DFT results

tetragonal MnFe3N in P4/mmm, no. 123, shear strain of +4.5% between the [001] and [110] directions | DFT (PBEsol) | DOS within ~0.2 eV of EF 1.124 states/eV per atom | DOS spin polarization near EF -32.53 % | largest on-site spin moment 2.942 μB | strain energy 3.578 meV per atom | shear stress τ 2.410 GPa
Cu3Au-type Pt3Zn | PBE+SOC | DOS within ~0.2 eV of EF 0.900 states/eV per atom